First-principles data

| Crystal | System | Method | Remark | Result |
|---|---|---|---|---|
| SiH2I2 adsorbed on the bare (111) facet of Rh | coverage 1.01 per nm², reacted: split into SiH (on Rh), H (on Rh) and 2 × I (on Rh), 1 Si-H and 2 I-Si bonds opened | vdW-DF2 | the same calculation in r2SCAN+rVV10 missed its lab check | reactive adsorption energy from the gas (negative if exothermic) -3.68 eV |
| F atom loss from gaseous GeFI2 to form GeI2 | - | B2GP-PLYP-D3(BJ)//ωB97X-D3(BJ) | not checked against measurements | bond dissociation energy D_0 3.42 eV |